{"formula": "Li2NiZrO4", "sg": "C2/m, No. 12", "case": "-2.4% [010] uniaxial strain", "xc": "PBE+U", "magnetization M [μ_B/atom]": 0.25}
{"formula": "La2RuAlO6", "sg": "I4/m, No. 87", "xc": "MS2", "magnetization M [μ_B/atom]": 0.10}
{"formula": "AuFeV2O7", "sg": "C2", "case": "+1.5% biaxial strain in the (001) plane", "xc": "PBE", "magnetization M [μ_B/atom]": 0.45}
{"formula": "Pb5ZrCr4O15", "sg": "Cmm2", "xc": "r²SCAN", "magnetization M [μ_B/atom]": 0.00}
{"formula": "MnFe7B4", "sg": "Cmm2, No. 35", "xc": "revPBE", "magnetization M [μ_B/atom]": 1.06}
{"formula": "Ba2ZrRuO6", "sg": "Fm-3m, No. 225", "xc": "r²SCAN", "magnetization M [μ_B/atom]": 0.20}
{"formula": "K2ZnMn2O6", "sg": "C2221, No. 20", "xc": "r²SCAN", "magnetization M [μ_B/atom]": 0.55}
{"formula": "AuBiCr2O6", "sg": "Pmm2, No. 25", "xc": "PBE", "magnetization M [μ_B/atom]": 0.40}
{"formula": "CsFeS2O8", "sg": "P-3m1, No. 164", "xc": "PBE+U", "magnetization M [μ_B/atom]": 0.00}
{"formula": "BiVO3", "sg": "R3m", "xc": "PBE", "magnetization M [μ_B/atom]": 0.40}
{"formula": "beta-Fe2PO5", "sg": "I41/amd", "xc": "r²SCAN", "magnetization M [μ_B/atom]": 0.00}
{"formula": "Li2VF5", "sg": "C2/c, No. 15", "xc": "r²SCAN", "magnetization M [μ_B/atom]": 0.25}